| Compound | Space group | System | Functional | Remark | Result |
|---|---|---|---|---|---|
| RhPoBr | - | neutral point defect V_Rh in a sheet, supercell of 36 atoms | PBEsol | - | cell spin magnetic moment 1 μB; highest spin magnetic moment among all atomic sites 0.291 μB |
| Nb₄N₅(100) | I4/m | film thickness 10.2 Å | HISS+SOC | - | computed bandgap energy 0.0 eV |
| Nb₂RuAl₃ | P6₃/mmc | - | r2SCAN | - | elastic stiffness coefficient c44 114.3 GPa; Hill-averaged Poisson ratio 0.265; longitudinal sound speed in the polycrystalline material 6.881 km/s; shear sound speed (polycrystalline) 3.893 km/s; Θ_D (elastic) 517.5 K |
| Ba₂Cu₄SnGe₃ | P-4m2 | neutral point defect Cu_Ge (4-fold site), 30-atom supercell, elemental reference states | PET-OMat-S (machine-learned potential) | - | E_f 0.8 eV |
| PtSnV₂Se₈ | C2/m | - | rVV10 | - | formation energy from the elements -0.4 eV/atom |
| Zr3Cu4Al2 | C2/m | (001) surface, 14.1 Å film | LDA | doubtful: it includes the strain energy of another functional's geometry | surface energy σ 1.7 J/m^2 |
| RbK₂SbBr₆ | R3 | point defect S_Br (site 2 of 2), 1-in-18 replacement | r2SCAN | - | ΔE_sub 2.2 eV |
| Pu2Rh2In | P4/mbm | (100) surface, 11.1 Å film | r2SCAN | - | vacuum work function 3.0 eV |
| BaAg₂SiS₂Te₂(100) | C2 | film thickness 14.2 Å | HSE12s | doubtful: the cells may differ in a second way, such as a distortion that only some of them made, so their differences needn't come from the stated change | computed bandgap energy 2.1 eV |
| BaSiSe₃ | C2/m | - | r2SCAN | - | conduction-band effective mass 0.73 m0 |
| Y3PdCu2 | P4/mmm | - | HISS | - | DOS within ~0.2 eV of E_F 0.607 states/eV per atom |
| Sc5SnBi4 | I4/m | (110) surface, 19.8 Å film | BEEF-vdW | doubtful: it includes the strain energy of another functional's geometry | surface energy σ 0.7 J/m^2 |
| Cs₂CaCdI₆ | - | (10-10)-oriented film, thickness t ≈ 7 Å | HSE06 | - | computed bandgap energy 3.7 eV |
| NiIn₃ | P4₂/mnm | point defect Pb_In (6-fold site), 1-in-24 replacement | optPBE-vdW | - | DOS within ~0.4 eV of E_F 0.500 states/eV per atom |
| Fe₃CoPtNi | Amm2 | - | PBEsol | - | length of lattice vector a 3.577 Å; cell parameter along the b axis 3.627 Å; c 10.79 Å; mass per unit volume 11.40 g cm⁻³; mean nearest-neighbour (NN) spacing 2.488 Å; mean bond length at the Pt site for 12-fold coordination 2.571 Å |
| Pd₄Ag₃Ga | I4/mmm | - | HSEsol | - | computed bandgap energy 0.0 eV |